Computed values

According to B3LYP-D4/C-PCM, the TS2 structure on the Ga–O cleavage pathway of Ga(OH)₂(H₂O)-OGa(OH)₂(H₂O) (a molecular model of Ga₂O₃) reacting with HF in water (3 further explicit waters, etchant at 1 mol/L, a path on which the metal first binds the new group; at this point: Ga-O breaks) has a Ga–O(leaving group) distance of 2.743 Å and a magnitude of the imaginary wavenumber of 87 cm^-1. According to B3LYP-D4/C-PCM, the first transition state in the aqueous cleavage of the Ga-O bond of Ga(OH)2(H2O)-OZn(OH)(H2O)2 (a cluster model of an oxide of In, Ga, Zn or Sn, such as IGZO or ITO) by H3PO4 (3 further explicit waters, etchant at 1 mol/L, a path on which the metal first binds the new group; at this point: Ga-O forms) has a Ga–O(leaving group) distance of 1.884 Å, a magnitude of the imaginary wavenumber of 94 cm^-1, a length of the partially formed Ga-O bond of 2.589 Å and an angle between the forming bond and the leaving-group bond of 72 deg. According to ωB97X-D3(BJ), gaseous Ga(O)H (name: hydridooxogallium) has a Ga–O interatomic distance of 1.636 Å, a Ga–H interatomic distance of 1.519 Å and an angle between the Ga–H and Ga–O bonds of 180 deg. According to B3LYP-D4/C-PCM, the second transition state in the aqueous cleavage of the Ga-O bond of Ga(OH)2(H2O)-OIn(OH)2(H2O) (a cluster model of an oxide of In, Ga, Zn or Sn, such as IGZO or ITO) by HF (3 further explicit waters, etchant at 1 mol/L, a path on which the metal first binds the new group; at this point: Ga-O breaks) has a Ga–O(leaving group) distance of 2.978 Å and a magnitude of the imaginary wavenumber of 62 cm^-1. At the B3LYP-D4/C-PCM level, the intermediate of the Ga(OH)₂(H₂O)-OGa(OH)₂(H₂O) + F⁻ reaction (Ga–O cleavage, aqueous, Ga₂O₃ cluster model) (3 further explicit waters, etchant at 1 mol/L, a path on which the metal first binds the new group; at this point: with the bond whole and a new group other than water on the metal) shows a Ga–O(leaving group) distance of 1.893 Å, a new Ga–F bond length of 1.832 Å and a new bond–leaving group bond angle of 106 deg. According to ωB97X-D3(BJ), gaseous GaOF⁻ (doublet, anion of: fluorooxogallium) has a Ga–O interatomic distance of 1.724 Å, a Ga–F interatomic distance of 1.853 Å and an angle between the Ga–F and Ga–O bonds of 126 deg. At the B3LYP-D4/C-PCM level, the second transition state in the aqueous cleavage of the Ga-O bond of Ga(OH)2(H2O)-OGa(OH)2(H2O) (a cluster model of Ga2O3) by NH2OH (by its O) (3 further explicit waters, etchant at 1 mol/L, a path on which the metal first binds the new group; at this point: 2 H transfers) shows a Ga–O(leaving group) distance of 1.839 Å and a magnitude of the imaginary wavenumber of 770 cm^-1.